Calculated properties

When TiCo2Pt [P4/mmm] is calculated with r²SCAN, the mean Bader effective charge Q_B of Ti is 1.51 e, the mean Bader effective charge Q_B of Co is -0.10 e and the mean Bader effective charge Q_B of Pt is -1.31 e.